DFT results

| compound | space group | case | functional | remark | azimuthally averaged tensile surface stress [N/m] |
|---|---|---|---|---|---|
| YCo2B2 | I4/mmm | (001) surface, ending in half a plane of Y over B | r²SCAN | - | 1.1 |
| Y₅LaS₆ | C2/m, No. 12 | (101̄)-oriented surface, Y5LaS6-terminated, with Y5LaS6 beneath | r²SCAN | - | 1.9 |
| SnBa | Cmcm, No. 63 | (110)-oriented surface, Ba-terminated, with Sn beneath | r²SCAN | - | 0.6 |
| CaSrSi | Pnma, No. 62 | (100)-oriented surface, Sr-terminated, with Ca beneath | r²SCAN | - | 1.0 |
| K3Mn2O8 | R-3m | (10-11) surface, ending in half a plane of K over K and O | r²SCAN | - | 0.1 |
| PtCaGe₂ | Cmcm, No. 63 | (010)-oriented surface, CaGe₂-terminated, with 2 Pt beneath | r²SCAN | - | 1.7 |
| RuPr₆Br₁₀ | P1̄, No. 2 | (010)-oriented surface, Br-terminated, with Br and Pr beneath | r²SCAN+rVV10 | 4f levels left out | 0.0 |
| Ba2EuReO6 | Fm-3m | (111) surface, ending in half a plane of Eu over Ba | r²SCAN | - | 1.6 |
| Ba3Si2As4 | C2/c | (11-1) surface, ending in Ba over As | r²SCAN+rVV10 | - | 0.4 |
| Er(OH)2Cl | P21/m | (10-1) surface, ending in O over H | r²SCAN+rVV10 | 4f levels left out | 1.3 |
| GaNi₂Y₂ | Immm, No. 71 | (001)-oriented surface, Y-terminated, with Ni₂Ga beneath | r²SCAN | - | 3.1 |
| RbOH | Cmc21 | (010) surface, ending in H over O | r²SCAN | - | 0.1 |
| CoNa₆S₄ | P6₃mc, No. 186 | (112̄0)-oriented surface, terminated by Na (out of NaS), with S (out of NaS), Na, Na₂CoS₂, Na, NaS, NaS and Na beneath | r²SCAN | - | -0.1 |
| stannite Cu2ZnGeSe4 | I-42m | (001) surface, ending in half a plane of Cu over 2 Se | r²SCAN | - | 0.1 |
| USbTe | P4/nmm, No. 129 | (100)-oriented surface, terminated by a half layer of USbTe, with USbTe beneath | r²SCAN+rVV10 | - | 1.1 |
| Au₃YCa₂ | Cmmm, No. 65 | (110)-oriented surface, terminated by a half layer of Au, with Ca, Au and Y beneath | r²SCAN | - | 0.3 |